1. triclinic Ba₁₂CuRu₃O₂₈ in P1: DFT (r2SCAN) crystallographic density D_x 5.88 g/cm^3, formation energy with respect to competing phases 191 meV per atom, energy of cohesion 4.77 eV atom⁻¹
2. trigonal KNaTeO₃ in P3̄: DFT (r2SCAN) atomic volume 18 A^3/atom
3. monoclinic Cu₅Si₂S₇ in Cc: DFT (r2SCAN) formation energy from the elements -0.5 eV atom⁻¹
4. tetragonal LaFe₂Si₂ in I4/mmm: DFT (r2SCAN) net spin moment 0.0 μB/atom